Calculated properties

magnesium tungsten nitride (Mg3WN4) (Pmn21)
functional: HSE06 hybrid DFT
magnetization M: 0.00 Bohr magnetons per atom

thallium indium oxide (TlInO2) (R-3m), (0001) surface plane
functional: r2SCAN meta-GGA
surface energy γ: 0.02 J/m²

hafnium ruthenium silicide (Hf3RuSi3) (Cmcm)
functional: r2SCAN meta-GGA
bulk elastic modulus: 181 GPa

YNiPb3 intermetallic (I4/mmm)
functional: r2SCAN meta-GGA
V/N: 25.6 Å3/atom

La3AsSe3 (R3c)
functional: r2SCAN+rVV10
bulk elastic modulus: 70 GPa

Ga6AgBr6Cl5 (P1)
functional: r2SCAN+rVV10
calculated density: 3.92 g cm⁻³
signed distance to the hull of all other phases (positive above): 57 meV/atom
cohesive energy per atom: 2.92 eV/atom

magnesium cadmium zinc oxide (Mg2CdZnO4) (I-42m)
functional: HSE06 hybrid DFT
theoretical band-gap energy: 3.00 eV

cesium strontium antimonide (CsSrSb) (P4/nmm), (001) surface plane
functional: HSE06, as a correction to r2SCAN+rVV10
HSE06 ionization potential: 2.68 eV
hybrid-functional (HSE06) electron affinity at the most stable facet: 0.51 eV